Simulation summary

Compound, Symmetry, Theory, Remark, ω_max(Γ) [1/cm]
rhombohedral Ag3 Bi3 Se8 Zr1, R-3m, r2SCAN+rVV10, has imaginary modes; without LO-TO splitting, 185
monoclinic Mo1 O8 V2, Cm, r2SCAN+rVV10, has imaginary modes; without LO-TO splitting, 1021
rhombohedral Co1 F6 Ru1, R-3, r2SCAN+U, without LO-TO splitting, 614
monoclinic B4 Ni1 O10 Y2, P21/c, r2SCAN+U, without LO-TO splitting, 1144
monoclinic Mn2 Na3 O6 Sb1, C2/m, r2SCAN+U, without LO-TO splitting, 596
CsBePO4, Pnma, DFT-r2SCAN, has imaginary modes; without LO-TO splitting, 1205
filled β-Mn-type Mo3Pd2N, -, DFT-r2SCAN, without LO-TO splitting, 540
monoclinic Lu1 O9 Ru3, P21/m, DFT-r2SCAN, has imaginary modes; without LO-TO splitting, 798
tetragonal In2 Te8 Zn5, I-4m2, r2SCAN+rVV10, without LO-TO splitting, 210
BaNb2F12, P1, DFT-r2SCAN, without LO-TO splitting, 707
tetragonal Ge2 Ni2 Tb1, I4/mmm, DFT-r2SCAN, without LO-TO splitting, 260
stannite copper cadmium tin sulfide, I-42m, DFT-r2SCAN, without LO-TO splitting, 346
AgInCr4S8 thiospinel, -, DFT-r2SCAN, without LO-TO splitting, 384
MgHg4Te5, I-4m2, r2SCAN+rVV10, without LO-TO splitting, 265
CdIn2Se4, P-42m, r2SCAN+rVV10, without LO-TO splitting, 215
orthorhombic B1 Fe1 O4 Pb1, Pnma, r2SCAN+U, without LO-TO splitting, 1297
hexagonal Ba3 O3 S4 V2, P63, DFT-r2SCAN, without LO-TO splitting, 848
trigonal Al2 Mg2 S3 Te2, P-3m1, r2SCAN+rVV10, without LO-TO splitting, 569
tetragonal cadmium borohydride (Cd(BH4)2), P42nm, DFT-r2SCAN, has imaginary modes; without LO-TO splitting, 2557
orthorhombic C6H8MnO4S2, P21212, r2SCAN+rVV10, without LO-TO splitting, 3092
rhombohedral Mn1 S3 Ti1, R-3, DFT-r2SCAN, without LO-TO splitting, 345
rhombohedral Cl18 Nb6 Tl2 V1, R-3, r2SCAN+U, without LO-TO splitting, 367
monoclinic lithium tartrate (C4H4Li2O6), Cc, r2SCAN+rVV10, without LO-TO splitting, 3101
theta-copper dialuminide, I4/mcm, DFT-r2SCAN, without LO-TO splitting, 333